Simulation summary

## ReO3-type tungsten(VI) oxide
SevenNet-l3i5 (machine-learned potential) results
lowest optical phonon at the zone centre (negative if imaginary): -107.1 cm⁻¹

## MgHgS2 [R3m, rhombohedral], (0001)-plane biaxial strain: +1.5%
PET-MAD-S 1.6 (machine-learned potential) results
lowest optical phonon at the zone centre (negative if imaginary): 48.37 cm⁻¹

## AuBr (gold(I) bromide), 2D sheet, in-plane εxx = εyy = +2%
GGA-PBEsol results
lowest optical phonon at the zone centre (negative if imaginary): 32.03 cm⁻¹

## LiCrC2O6 [R32, rhombohedral]
PET-OMat-S (machine-learned potential) results
lowest optical phonon at the zone centre (negative if imaginary): 91.49 cm⁻¹

## HfSiO4 [I41/amd], +2.25% shear strain between [100] and [001]
r²SCAN results
lowest optical phonon at the zone centre (negative if imaginary): 144.2 cm⁻¹

## ZnSiN2 (zinc silicon nitride) [P3m1, trigonal], biaxially strained by +3% in the (11-20) plane, cell otherwise fixed
PET-MAD-S 1.6 (machine-learned potential) results
lowest optical phonon at the zone centre (negative if imaginary): 179.1 cm⁻¹

## WAl3 [I4/mmm, tetragonal]
GGA-PBEsol results
lowest optical phonon at the zone centre (negative if imaginary): 187.4 cm⁻¹

## Cd2HgS3 [P3m1, trigonal]
PET-OMAD-S (machine-learned potential) results
lowest optical phonon at the zone centre (negative if imaginary): 26.71 cm⁻¹

## Ge3Si [P-6m2, hexagonal], uniaxial [0001] strain of +1%
LDA results
lowest optical phonon at the zone centre (negative if imaginary): 53.92 cm⁻¹

## Ga2B2N3As [Pmm2], on the lattice of Al2B2N3As
rVV10 results
lowest optical phonon at the zone centre (negative if imaginary): -184.4 cm⁻¹

## HgZnTe2 [R3m, rhombohedral], (11-20)-plane biaxial strain: +1.2%
GGA-PBE results
lowest optical phonon at the zone centre (negative if imaginary): 29.03 cm⁻¹

## La2CrFeO6 [P4/mmm]
SevenNet-l3i5 (machine-learned potential) results
remark: not the ground state
lowest optical phonon at the zone centre (negative if imaginary): -63.57 cm⁻¹

## HfZrSe4 [P-4m2, tetragonal]
MACE-MPA-0 (machine-learned potential) results
lowest optical phonon at the zone centre (negative if imaginary): -29.34 cm⁻¹

## La2PbTiO6 [I4/m]
MACE-MPA-0 (machine-learned potential) results
lowest optical phonon at the zone centre (negative if imaginary): -205.6 cm⁻¹

## Ca2ZrTiO6 [P4mm, tetragonal]
GGA-PBEsol results
lowest optical phonon at the zone centre (negative if imaginary): 93.02 cm⁻¹
mean electronic relative permittivity: 4.631
long-wavelength refractive index (mean over directions): 2.152
birefringence (extraordinary less ordinary index): -0.089

## MnP-type nickel monosilicide [Pnma, orthorhombic]
GGA-PBE results
lowest optical phonon at the zone centre (negative if imaginary): 151.0 cm⁻¹